{"formula": "bare Ru(0001) surface", "case": "C atom (bonded to 3 H and O) of intact adsorbed SiMe3(OMe), surface coverage 0.99 nm⁻²", "xc": "RPBE ΔSCF on r²SCAN+rVV10 geometries", "remark": "its lab check passed, but had no case like this", "core-level C 1s binding energy (from the Fermi level, calibrated to one measured line) [eV]": 286.05}
{"formula": "(2×2)-O_fcc/Ir(111) at θ_O = 0.25", "case": "C atom (in CH3; bonded to 3 H, and to O of the surface) of reacted AlMe2(OiPr) (split into C4H10AlO (on Ir and O) and CH3 (on O)), surface coverage 0.98 nm⁻²", "xc": "PBEsol ΔSCF on r²SCAN+rVV10 geometries", "remark": "its lab check passed, but had no case like this; other products may be lower", "core-level C 1s binding energy (from the Fermi level, calibrated to one measured line) [eV]": 285.50}
{"formula": "bare Rh(111) surface", "case": "C atom (in C4H9S; bonded to 2 H, C and S) of reacted BuSH (split into C4H9S (on Rh) and H (on Rh)), surface coverage 1.01 nm⁻²", "xc": "r²SCAN ΔSCF on r²SCAN+rVV10 geometries", "remark": "its lab check passed, but had no case like this; other products may be lower", "core-level C 1s binding energy (from the Fermi level, calibrated to one measured line) [eV]": 284.81}
{"formula": "gaseous isopropoxodimethylgallium (GaMe2(OiPr))", "case": "C atom (bonded to H, O and 2 C), isolated gas-phase molecule", "xc": "HSE06 ΔSCF on r²SCAN+rVV10 geometries", "remark": "its lab check passed, but lacked some of these elements", "core-level C 1s binding energy (from the vacuum level, calibrated to one measured line) [eV]": 291.66, "core-level C 1s binding-energy shift (relative to C bonded to 4 H in gaseous CH4) [eV]": 0.82}
{"formula": "bare Cu(111)", "case": "C atom (in C4H13AlN; bonded to 2 H, N and C) of reacted AlH3(NEtMe2) (split into C4H13AlN (on Cu) and H (on Cu)), coverage 1.14 per nm²", "xc": "PBEsol ΔSCF on r²SCAN+rVV10 geometries", "remark": "its lab check passed, but had no case like this; other products may be lower; the hole is probably overscreened in this small cell", "core-level C 1s binding energy (from the Fermi level, calibrated to one measured line) [eV]": 286.30}
{"formula": "F-terminated amorphous Al2O3 (7.2 F nm⁻²)", "case": "C atom (bonded to H and 3 F) of intact adsorbed CHF3, surface coverage 0.90 nm⁻²", "xc": "HSE06 ΔSCF on r²SCAN+rVV10 geometries", "remark": "its lab check passed, but had no case like this; one small patch, and a learned potential made the glass; the surface is metastable, as it has a lower form; less sure, as electrons probably drifted into a level that the hole pulls down", "core-level C 1s binding energy (from the vacuum level of the adsorbate-free surface, calibrated to one measured line) [eV]": 299.57}
{"formula": "gaseous trimethylaluminium dimer (Al2Me6)", "case": "C atom (bonded to 3 H and Al; one of 4 alike), isolated molecule", "xc": "HSE06 ΔSCF on r²SCAN+rVV10 geometries", "remark": "its lab check passed, but lacked some of these elements", "core-level C 1s binding energy (from the vacuum level, calibrated to one measured line) [eV]": 289.23, "core-level C 1s binding-energy shift (relative to C bonded to 4 H in gaseous CH4) [eV]": -1.61}
{"formula": "silicon (100) surface (2×1) whose dimers each carry one hydrogen atom and one OH group, with all the groups on the same side of the row", "case": "C atom (in a molecule with no bond to the surface; bonded to 3 H and C; one of 2 alike) of intact adsorbed iPrOH, surface coverage 0.85 nm⁻²", "xc": "r²SCAN ΔSCF on r²SCAN+rVV10 geometries", "core-level C 1s binding energy (from the vacuum level of the adsorbate-free surface, calibrated to one measured line) [eV]": 289.37}
{"formula": "Mo(110) with one threefold-site O atom per two top-layer Mo atoms (2×1 periodicity)", "case": "C atom (bonded to O and Ru, and to 3 Mo of the surface) of intact adsorbed tricarbonyl(2,3-dimethylbutadiene)ruthenium, surface coverage 0.89 nm⁻²", "xc": "RPBE ΔSCF on r²SCAN+rVV10 geometries", "remark": "its lab check passed, but had no case like this; at best metastable, as a reacted form is lower", "core-level C 1s binding energy (from the Fermi level, calibrated to one measured line) [eV]": 284.65}
{"formula": "amorphous InGaZnO4 with 6.9 OH per nm²", "case": "C atom (in CO; bonded to O, and to O and In of the surface) of reacted CO (turned into CHO2 (with OH from the slab, on In and Zn)), coverage 0.86 per nm²", "xc": "PBEsol ΔSCF on r²SCAN+rVV10 geometries", "remark": "its lab check passed, but had no case like this; one small patch, and a learned potential made the glass; the surface is metastable, as it has a lower form; other products may be lower; less sure, as electrons probably drifted into a level that the hole pulls down", "core-level C 1s binding energy (from the vacuum level of the adsorbate-free surface, calibrated to one measured line) [eV]": 292.79}
{"formula": "SiO2(101) (α-cristobalite, single SiOH: 4.9 nm⁻²)", "case": "C atom (in C6H19AlHfN3O2; bonded to 3 H and N; one of 6 alike) of the adsorbed product of the step Al-O-H* + Hf(NMe2)4 → Al-O-Hf(NMe2)3* + HNMe2 (earlier: AlMe3 monomer binds at O-H and loses Me as CH4, then H2O replaces the grafted group's Me with OH, releasing CH4 (twice)), surface coverage 0.61 nm⁻²", "xc": "PBEsol ΔSCF on r²SCAN+rVV10 geometries", "remark": "its lab check passed, but had no case like this; the product may have lower forms", "core-level C 1s binding energy (from the vacuum level of the adsorbate-free surface, calibrated to one measured line) [eV]": 290.83}
{"formula": "gaseous trimethyl(pyrrolidino)silane (SiMe3(NC4H8))", "case": "C atom (bonded to 2 H, N and C; one of 2 alike), isolated gas-phase molecule", "xc": "HSE06 ΔSCF on r²SCAN+rVV10 geometries", "core-level C 1s binding energy (from the vacuum level, calibrated to one measured line) [eV]": 291.04, "core-level C 1s binding-energy shift (relative to C bonded to 4 H in gaseous CH4) [eV]": 0.20}